First-principles data

RbK4CuO2Se (No. 123), neutral vacant Rb site (Va_Rb), calculated in a cell of 36 atoms | LDA+U | total magnetic moment per cell: 1 Bohr magnetons | maximum local spin moment: 0.096 Bohr magnetons
orthorhombic InGaAsSb (Pmn2<sub>1</sub>, no. 31), neutral Sb-on-As antisite defect, 32-atom host supercell, chemical potentials taken from the elemental phases | BEEF-vdW (remark: doubtful: it includes the strain energy of another functional's geometry) | defect formation energy: 0.49 eV
rhombohedral MgHf<sub>2</sub>Pt<sub>4</sub>Zn (R-3m, no. 166), (10-10) facet, slab thickness = 6.5 Å | DFT (LDA) | DOS near E<sub>F</sub> (about ±0.2 eV): 0.506 states/eV per atom
hexagonal MoIr<sub>3</sub> (P6<sub>3</sub>/mmc, no. 194), Pb dopant on a Mo site, 1 in every 6 substituted | DFT-r2SCAN | DOS near E<sub>F</sub> (about ±0.4 eV): 0.531 states/eV per atom
Pt4NiAu (P4/mmm) | EAM (force field) (remark: without LO-TO splitting) | highest-frequency Γ mode without LO–TO splitting: 229 cm^-1
tetragonal Hf<sub>5</sub>Rh<sub>4</sub>Cu (P4/mmm, no. 123) | PET-MAD-S 1.6 (machine-learned potential) | B<sub>0</sub>: 150 GPa
CaMg5La4 (P4/mmm), (110) surface, 11.1 Å film | DFT-HSE06 (remark: doubtful: it includes the strain energy of another functional's geometry) | surface energy per unit area: 0.78 J/m2
orthorhombic AlB<sub>2</sub>PAs<sub>2</sub> (Imm2, no. 44), (100) facet, slab thickness = 7.0 Å | DFT-PBEsol | surface energy per unit area: 1.11 J/m2
ZrCo<sub>2</sub>Ni<sub>4</sub>, (101)-oriented film, thickness ≈ 11 Å, indices referred to the ordered cell, Pt substituted for the outermost Ni | DFT-PBEsol | mean nearest-neighbour (NN) spacing: 2.358 Å | thickness between the outermost atoms: 9.875 Å | distance from a substituent to the closest unsubstituted atom of the slab: 2.389 Å
NiV2S4 (P-1) | DFT-r2SCAN | DOS near E<sub>F</sub> (about ±0.4 eV): 0.664 states/eV per atom
A15 Ta<sub>3</sub>Pt | SCAN (remark: doubtful: the average over energy may be far from the value at the Fermi level itself, and can even change the other way) | DOS near E<sub>F</sub> (about ±0.4 eV): 0.920 states/eV per atom
cubic HfPtNiIn (F-43m, no. 216), (110) facet, slab thickness = 9.0 Å | DFT-PBEsol | surface energy per unit area: 1.56 J/m2